DFT results

Q: What does PBEsol + Landauer transport give for P at the Σ9 (114)[1-10] symmetric tilt grain boundary in bcc W (at interstitial sites, 2.35 atoms nm⁻² of solute) (remark: the same calculation in r2SCAN missed its lab check on pure metals' clean boundaries; the functionals differ widely on the added resistance; may not be converged)?
A: The solute-induced increase in specific grain boundary resistance is 0.27 fΩ m², the specific resistance (resistance × area) is 1.49 fΩ m², the mean electron reflection probability is 58.6 % and the conductance per area from the Landauer formula is 0.3935 ×10¹⁵ S/m².

Task: estimate the r²SCAN + Landauer transport result for H solute at the Σ9 (114)[1-10] STGB in fcc Ir (at interstitial sites, 3.19 atoms nm⁻² of solute) (remark: this method missed its lab check on pure metals' clean boundaries; a lower structure may exist; may not be converged).
Answer: solute-induced increase in specific grain boundary resistance -0.041 fΩ m², specific resistance (resistance × area) 0.509 fΩ m², mean electron reflection probability 51.0 % and conductance per area from the Landauer formula 1.003 ×10¹⁵ S/m²